Computed values

HSE06 run on (100)-oriented K2ThAu2Te4 surface (C2/m), 8.1-Å-thick slab finished: calculated band gap = 1.02 eV
HSE06 run on Pb2O3 (P21/c), (001) surface, 10.8 Å film finished: calculated band gap = 2.13 eV
HSE06 run on MnGeS4 (C2/m) (remark: doubtful) finished: calculated band gap = 0.23 eV
PBEsol run on Rh4As4Te3Se (R3) finished: calculated band gap = 0.37 eV
HISS run on (100)-oriented In6P5As surface (C2), 18.8-Å-thick slab finished: calculated band gap = 1.83 eV
HSE06 run on Gd2OS2 (P21/c), (010) surface, 10.4 Å film finished: calculated band gap = 3.00 eV
r2SCAN run on FrZnI3 (Cmc2_1) (remark: doubtful: it relaxed to a cell whose proportions differ from the given one's by over 8%) finished: calculated band gap = 3.61 eV
HSE12s run on NbMo2S2Se4 (Cm) finished: calculated band gap = 0.00 eV
HSE06 run on La2C2O (C2/c) finished: calculated band gap = 0.00 eV
HSE06 run on La4PdPt7Ag2Ga6 (I-42m) finished: calculated band gap = 0.00 eV
r2SCAN run on Hf2ZnN (R-3m), (11-20) surface, 6.4 Å film finished: calculated band gap = 0.00 eV
PBEsol run on (001)-oriented Ra2GeO4 surface (I4/mmm), 20.0-Å-thick slab finished: calculated band gap = 1.93 eV